ScAuSnS2Se in Cmcm, Cl substituting for Se, 1 in 6
functional: HSE06 hybrid DFT
calculated max. energy gap near E<sub>F</sub>: 0.738 eV
calculated gap between the highest occupied and lowest unoccupied levels: 0.000 eV

tetragonal Cu<sub>2</sub>ZnSnSe<sub>4</sub> (CZTSe) in I-42m, Ti replacing Sn, on 1 of 5 sublattice sites
functional: r2SCAN meta-GGA
calculated max. energy gap near E<sub>F</sub>: 0.324 eV
calculated gap between the highest occupied and lowest unoccupied levels: 0.324 eV
expt.: undoped Cu2ZnSnSe4 (kesterite, I-4): band gap 1.0 eV (approximate value)

monoclinic Hf<sub>3</sub>Rh<sub>2</sub>PdGaAl<sub>2</sub> in Cm, Mn replacing Rh, on 1 of 6 sublattice sites
functional: TM
DOS within ~0.4 eV of E<sub>F</sub>: 0.510 states/eV per atom

In6GaAlN8 in Pm, neutral N vacancy (site 1 of 8), 32-atom cell
functional: r2SCAN meta-GGA
largest host-atom relaxation distance: 0.197 Å

PtCu2Al in I-4m2, (100) surface, 7.5 Å film
functional: r2SCAN+SOC
remark: doubtful: it includes the strain energy of another functional's geometry
surface formation energy: 1.82 J/m2

trigonal Cd<sub>4</sub>Zn<sub>2</sub>Se<sub>5</sub>Te in P3m1, neutral Zn antisite on the Cd site (site 3 of 4), 36-atom supercell, referenced to the pure elements
functional: r2SCAN meta-GGA
formation enthalpy: -0.27 eV

In2SeS in P63mc
functional: rVV10
remark: without LO-TO splitting
highest-frequency Γ mode without LO–TO splitting: 260 1/cm

PbCd3SSe3 in Pmm2, neutral Se vacancy (next to 3 Cd and 1 Pb), 32-atom cell
functional: DFT-LDA
calculated max. energy gap near E<sub>F</sub>: 0.951 eV
calculated gap between the highest occupied and lowest unoccupied levels: 0.951 eV